Simulation summary

Ti<sub>2</sub>FePt<sub>2</sub>CuAl<sub>2</sub> (space group P-4m2) by r2SCAN -> plasma frequency ω<sub>p</sub> 3.02 eV, Fermi-surface rms average of v<sub>F</sub> 3.22 ×10⁵ m/s, bulk resistivity × electron mean free path 18.5 ×10⁻¹⁶ Ω m², lowest free-carrier plasma energy 3.02 eV, largest intraband plasma frequency 3.03 eV, best-axis ρλ 18.4 ×10⁻¹⁶ Ω m²
Zr<sub>4</sub>PdPt (space group Cmmm) by r2SCAN -> average Bader charge of Pd -1.42 e, average Bader charge of Pt -1.97 e
La<sub>3</sub>Ag<sub>2</sub>Zn<sub>2</sub>Si<sub>4</sub> (space group Immm) by r2SCAN -> g(E<sub>F</sub>) 0.48 per eV per atom
Na<sub>3</sub>Bi<sub>2</sub>PuS<sub>6</sub> (space group C2/m) by r2SCAN -> m<sub>e</sub>*[010] 5.9 m_e, effective electron mass at 2° to the a direction 8.8 m_e